First-principles data

formula  symmetry  case  functional  remark  result
GaN  -  Li substitutional on Ga neighboring an O substitutional on N, total magnetic moment 1 μB for q = 0 and 0 μB for q = -1  HISS  such barriers missed their lab check, and real ones can be far lower  classical capture barrier from the configuration-coordinate curves (electron capture at charge 0) 1.10 eV; Marcus capture barrier (electron capture at charge 0) 1.12 eV; Marcus capture barrier (hole capture at charge -1) 0.02 eV
β-Si3N4(0001) with 6.0 NH2 and 6.0 NH per nm²  -  etch step (*N)SiF3 + CHF3(g) → *N(CHF2) + SiF4(g) (CHF3 breaking the last Si-N back bond; once the site has reacted with 2 HF), 1.50 nm² cell  HSE06-D3(BJ)//r2SCAN+rVV10  not checked against measurements  adsorption energy before reaction (negative if bound) -0.33 eV; reaction energy (from the separated reactants to the separated products) -0.25 eV; reaction energy (from the separated reactants to the separated products, at the best site found) -0.46 eV; reaction energy (from the separated reactants to the adsorbed products, before desorption) -0.61 eV
amorphous InZnO_x (In/Zn = 5/1)  -  In atom (bonded to 5 O; 3.08 Å from the defect) at interstitial H (charge +1; as a hydroxyl; nearest metals In at 2.6 Å, In at 2.8 Å, In at 2.9 Å, In at 2.9 Å and In at 3.1 Å)  LAK on r2SCAN geometries  such values missed their lab check, which had only other elements; a learned potential made the glass  quadrupole coupling C_Q of ¹¹⁵In -159 MHz
amorphous In-Zn oxide (In:Zn = 1:3)  -  Zn atom (bonded to 4 O at 1.93 to 2.02 Å), defect-free, quenched sample 7  HSE06 on r2SCAN geometries  such values missed their lab check; a learned potential made the glass  quadrupole coupling C_Q of ⁶⁷Zn 17.8 MHz
an extra Ga atom in amorphous Al3O3N  -  mean over cells' lowest sites  r2SCAN+rVV10 on r2SCAN geometries  not checked against measurements; a learned potential made the glass  transition level above valence band (+3/+1) 1.45 eV
Si_2O≡Si dangling bond near the interface in Si(001)/SiO₂/HfO₂  -  0.6 Å into the Si from interface 1, the upper (001) face of Si against SiO2, total charge 0, reaction: Si• + H2 → Si-H + H  LC-ωPBE  one path at one site in one model; the same calculation in HSE06 missed its lab check  reaction energy from separated reactants to separated products 0.89 eV
the first intermediate in the aqueous cleavage of the Si-Si bond of Si(SiH3)F2-SiH3 (a cluster model of silicon) by water  -  6 further explicit waters, in pure water, associative path; at this point: adduct  ωB97M-V/SMD//B3LYP-D4  -  Si-Si Wiberg bond order (bond to the leaving group) 0.92; intrinsic atomic orbital charge on the central Si 1.16 e; intrinsic atomic orbital charge on the leaving Si 0.31 e; Si-O Wiberg bond order (new bond) 0.66
Ta substituting for Al at the Σ5 (310)[001] symmetric tilt grain boundary in CsCl-type IrAl  -  one solute atom per 0.85 nm²  RPBE  not checked against measurements  segregation energy from a substitutional site in bulk IrAl (negative if bound) (most stable site) -1.45 eV
V_O near the HfO₂/Si(001) interface  -  interface 1 (upper Si(001) against HfO₂) + 6.5 Å into a-HfO₂  HISS  one site in one model; shallow levels aren't counted; a lower structure may be missing  stable charge with the Fermi level at the VBM of Si 2 e; stable charge with the Fermi level at the CBM of Si 1 e
Al(CH₃)₃(ads) → Al(CH₃)₂(ads) + CH₃(ads) on the Al-terminated (100) surface of RuAl at a CO precoverage of 11.2 nm⁻²  -  in-plane cell area 1.07 nm²  harmonic transition-state theory on r2SCAN+rVV10//rev-vdW-DF2  the same calculation in rev-vdW-DF2 missed its lab check on clean surfaces' barriers; the layer rearranges into a higher form than its reference, and a lower one may exist; an adsorbed state may be short-lived; the surface itself rearranges; the path may rise further; only an estimate, as no saddle converged  log10 of the backward rate constant in s⁻¹ (300 °C, per site at unit coverages) -9.2
dissociation of gas-phase HfF₄(PH₃) on electron capture into neutral F and a loose fragment complex of overall formula HfF₃(PH₃)⁻  -  -  CCSD(T)//ωB97X-D3(BJ)  not checked against measurements  thermochemical threshold energy at 0 K 5.92 eV
fluorinated monoclinic HfO2(001), with 7.6 bridging F per nm²  -  C atom (bonded to 3 H and N; one of 8 alike) of intact adsorbed Hf(NMe2)4, coverage 0.95 per nm²  r2SCAN on r2SCAN+rVV10 geometries  one of several forms of this termination; the surface is metastable, as it has a lower form  Bader charge of C (ground state) 0.31 e; Bader charge of C (with the core hole, counting its charge) -0.81 e; adsorbate's gain of Bader electrons with the core hole (which overstates the charge transfer) 0.15; range of the initial-state C 1s shifts over the like atoms (highest less lowest) 0.42 eV
PtSSe-GaS heterobilayer in AbbA CbA stacking with PtSSe uppermost, its S atoms at the interface, Pt in the middle and Se outermost  -  stacking sequence read from the bottom up, capital letters denote anions, lattice-matched by strain  optB86b-vdW  not checked against measurements  valence band maximum relative to the vacuum above -5.346 eV; conduction band minimum relative to the vacuum above -4.211 eV
N(O) substitutional point defect at the 180° domain wall with (010) wall plane in FE orthorhombic Pca2_1 HfO₂  -  with the tetragonal pattern kept and the polar layers in register, at +1% biaxial strain across the polar axis, charge -1, defect at (0.25, 0.75, 0.25) of the non-polar parent's cell, 3-fold O site, one defect per 53 Å² of wall, wall moving with oxygen staying in its cation tetrahedron  PBEsol on r2SCAN+rVV10 geometries  not checked against measurements; uncorrected for its images' field, which can attract the wall  barrier for the wall to step through the defect (easier direction) 0.043 eV; barrier for the wall to step through the defect (harder direction) 0.049 eV; highest overall climb for the wall to pass the defect (easier direction) 0.392 eV; highest overall climb for the wall to pass the defect (harder direction) 0.393 eV
amorphous InGaZnO_x (In/Ga/Zn molar ratio 1/3/6)  -  O atom (bonded to 2 Ga and 1 Zn; 3.42 Å from the defect) at an O vacancy holding one H (charge +1; as H on metal; the missing O was bonded to 1 Ga and 3 Zn; nearest metals Ga at 1.8 Å, Zn at 2.0 Å, Zn at 2.3 Å, Zn at 2.8 Å and Ga at 3.4 Å)  r2SCAN  such values missed their lab check; a learned potential made the glass  quadrupole coupling C_Q of ¹⁷O 3.94 MHz; field-gradient asymmetry η 0.84
initially bare 4H-SiC(112̄0) slab + 7.5 Cl nm⁻²  -  reaction HCl(g) → Cl(surface) + 1/2 H2(g), surface area of 1.07 nm² per cell  rev-vdW-DF2//r2SCAN+rVV10  r2SCAN+rVV10 missed its lab check on metals  mean reaction energy (from zero up to this coverage) -1.21 eV
bare Ir(111)  -  surface Ir atom (bonded to 9 Ir, and to Hf of the adsorbate; level with the adsorbate-free surface's top heavy atom; one of 2 alike) beside intact adsorbed Hf(NEtMe)4, coverage 0.63 per nm²  RPBE ΔSCF on r2SCAN+rVV10 geometries  its lab check passed, but had no case like this  core-level Ir 4f7/2 binding energy (from the Fermi level, calibrated to one measured line) 60.25 eV; core-level Ir 4f7/2 binding-energy shift (relative to the substrate's own line) -0.56 eV
Si₂CN₄  Aea2  Gd substitutional on C  r2SCAN  -  Bader charge of the Gd atom (defect charge +3) 2.00 e; Bader charge of the Gd atom (defect charge +2) 2.02 e; Bader charge of the Gd atom (defect charge +1) 1.97 e; Bader charge of the Gd atom (defect charge 0) 1.93 e; Bader charge of the Gd atom (defect charge -1) 1.97 e
elementary step H₂O* → OH* + H* on the O-precovered (7.6 per nm²) Si-terminated PtSi(011) surface, axes b < a < c  -  in-plane cell area 1.58 nm²  harmonic transition-state theory on rev-vdW-DF2  this method missed its lab check on clean surfaces' barriers; the layer has a lower arrangement that the search missed; the surface itself rearranges; counts from the reactant's rearranged layer; may include a further rebuilding of the surface; any barrier to entering the layer is left out; may be too fast, as any rise to the separated fragments isn't counted  log10 of the reaction probability per collision from the gas (300 °C, if the layer doesn't block it) -0.2
bulk crystalline SnF₄  I4/mmm  etch reaction SnF4(s) + Hdmae(g) → SnF3(dmae)(g) + HF(g) (dmae = 2-dimethylaminoethoxide)  ωB97M-V//r2SCAN+rVV10  only r2SCAN+rVV10 has a lab check's verdict  overall reaction energy per atom removed 1.12 eV
MgZnO₂ (Pmc2₁) with 3.12% Nb on the Mg site, 6.6×10²⁰ Nb atoms/cm³  -  ordered alloy phase, periodic dopants in the neutral charge state, undoped r2SCAN lattice vectors, spin-orbit effects omitted  TASK on r2SCAN geometries  not checked against measurements  Fermi level above the conduction band edge (undoped host with as many electrons in rigid bands) 0.687 eV; density of states at the Fermi level (undoped host with as many electrons in rigid bands) 1.6e+21 per eV per cm³
amorphous-phase Ga₂O₃  -  O atom (bonded to 3 Ga; 3.64 Å from the defect) at an O vacancy holding one H (charge +1; as H on metal; the missing O was bonded to 3 Ga; nearest metals Ga at 1.9 Å, Ga at 2.2 Å, Ga at 2.6 Å, Ga at 2.7 Å and Ga at 2.9 Å)  r2SCAN  not checked against measurements; a learned potential made the glass; without the cell's charged background, about 0.2 eV higher per unit of positive charge; with the core hole its sign may differ  initial-state O 1s binding-energy shift (relative to its element's mean in the defect-free film) -0.11 eV; initial-state O 1s binding-energy shift (relative to the same atom without the defect) 0.26 eV
(0001)-oriented α-Al₂O₃ with a hydroxylated surface (15.3 bridging OH sites/nm²)  -  ordered monolayer of the aminosilane C15H35NOSi (O-H* + R-SiMe2(NMe2) → O-SiMe2R* + HNMe2, R = 11-hydroxyundecyl), molecular coverage 2.04 nm⁻², 2 per periodic cell  BEEF-vdW on rev-vdW-DF2 geometries  not checked against measurements  reaction energy per molecule (from the uncoated surface and the gas, negative if favourable) -0.78 eV
C replacing O, plus added H, near the interface of an amorphous HfO₂ layer on amorphous InGa₃Zn₂O₈  -  depth in a-InGa₃Zn₂O₈ = 1.9 Å, relative to interface 1  TASK  one site in one model; a metastable level in HSE06; the passivant doesn't stay bonded at the defect; includes a wider rearrangement of the stack; the same calculation in HSE06 missed its lab check  transition level above valence band of amorphous InGa3Zn2O8 (+2/+1) 1.19 eV
intermediate IM2 in the attack of HF on Si(OH)₂F-OSiH₃ (a molecular model of SiO₂) leading to Si–O cleavage in water  -  6 further explicit waters, etchant at 1 mol/L, associative path; at this point: adduct  B3LYP-D4/C-PCM  -  Si-O distance (bond to the leaving group) 1.934 Å
α-cristobalite SiO₂(101) slab bearing 4.9 NH₂ per square nanometer of surface  -  band of the rock of CH3 bonded to C (mixed with the rock of CH3 bonded to N; rock of CH2 bonded to C and N; the highest in wavenumber of 3 such; one mode per cell) at the reacting site after the step N-H* + Hf(NEtMe)4 → N-Hf(NEtMe)3* + HNEtMe, in-plane cell area of 1.6 nm²  r2SCAN+rVV10  one of several forms of this termination; the product may have lower forms  share of the named motion in the band 26 %
ZnTe  F4̄3m  under uniaxial tension along [100], all other stress components relaxed  PBEsol  past the first instability in r2SCAN  true tensile stress (at 30% tensile strain) 14.2 GPa; true tensile stress (at 32.5% tensile strain) 14.9 GPa; true tensile stress (at 35% tensile strain) 15.4 GPa; true tensile stress (at 37.5% tensile strain) 15.5 GPa; true tensile stress (at 40% tensile strain) 15.3 GPa; true tensile stress (at 42.5% tensile strain) 14.6 GPa
substitutional Li on the Ta site in amorphous Cu₅₀Ta₅₀  -  arithmetic mean over sites  RPBE on r2SCAN geometries  not checked against measurements; a learned potential made the glass; only 2 sites gave a value  substitution energy (against bulk Li and bulk Ta) 0.85 eV
SiH₂Cl₂* → SiH₂Cl* + Cl* on I-precovered, Si-terminated TaSi₂(101̄2) (6.5 I/nm²)  -  in-plane cell area 1.53 nm²  optB88-vdW//rev-vdW-DF2  the same calculation in rev-vdW-DF2 missed its lab check on clean surfaces' barriers; the layer rearranges into a higher form than its reference, and a lower one may exist; the search may have missed a lower arrangement of the layer  energy of the transition state relative to the gas-phase reactant 1.68 eV
amorphous In-Ga-Zn oxide (In:Ga:Zn = 2:3:1)  -  O atom (bonded to 1 In and 2 Ga; 3.22 Å from the defect) at an O vacancy (charge +2; the missing O was bonded to 2 In and 2 Zn; nearest metals In at 1.8 Å, Zn at 2.0 Å, Zn at 2.3 Å, In at 3.0 Å and Ga at 3.3 Å)  LAK on r2SCAN geometries  such values missed their lab check; a learned potential made the glass  quadrupole coupling C_Q of ¹⁷O 4.99 MHz
amorphous GaZnO_x (Ga/Zn = 1/1)  -  Zn atom (with a share of the trapped electrons; neighbours O at 1.99, 2.02 and 2.02 Å; nearest metal Ga at 2.62 Å; 1.97 Å from the defect) at an O vacancy with one H 2.2 Å away (charge -1; as H on metal; the missing O was bonded to 1 Ga and 3 Zn; the metals nearest to the vacant site are Ga at 1.5 Å, Zn at 1.7 Å, Zn at 1.8 Å, Zn at 2.0 Å and Ga at 3.3 Å)  LAK ΔSCF on r2SCAN geometries  not checked against measurements; a learned potential made the glass; metals trap two of the electrons; without the cell's charged background, about 0.2 eV higher per unit of positive charge  core-level Zn 2p binding-energy shift (relative to its element's mean in the defect-free film) 0.34 eV
the gas-phase dissociation Zr(tBu)(OMe)3⁺ → Zr(tBu)(OMe)2⁺ + OCH3  -  -  ωB97M-V//ωB97X-D3(BJ)  not checked against measurements  dissociation energy at 0 K 3.61 eV